Calculated properties

According to r²SCAN+rVV10, Cr at the Pt position in CuPtF6 [P-1] (1 out of 6) has a calculated energy gap between occupied and unoccupied states of 0.170 eV. At the PET-MAD-S 1.6 (machine-learned potential) level, Zn at the Mg position in chalcopyrite magnesium germanium diarsenide (1 out of 8) shows a substitution energy E_sub of 0.65 eV. According to BEEF-vdW, Sr2Ag4GaSn3 [C222] has an average DOS within approximately ±0.4 eV of the Fermi level of 0.510 states/eV per atom. According to SevenNet-0 (machine-learned potential), Ag2HgGeS2Te2 [Fmm2] (remark: doubtful: it relaxed to a cell whose proportions differ from the given one's by over 8%) has a lowest zone-center optical phonon frequency (negative if imaginary) of 10.09 1/cm.